First-principles data

unpassivated GaAs(110) surface, etch step *AsH2 + *AsH → *As + AsH3(g) (AsH3 forming from AsH2 and a neighbouring AsH; once the site has reacted with 3 HCl), 1.35 nm² surface cell
functional: r2SCAN+rVV10
remark: not checked against measurements; the initial surface may have a lower form; the product's form varies between like surfaces
reaction energy (to the separated products): 1.91 eV
reaction energy (to the adsorbed products, before desorption): 1.07 eV